Calculated properties

Ba2LuScAu2Te6 (C2/m) by GGA-PBEsol (remark: doubtful: the cell and its end members may not have kept one structure) -> alloy formation enthalpy from the Cmcm parent compounds BaScAuTe3 and BaLuAuTe3 -0.321 meV/atom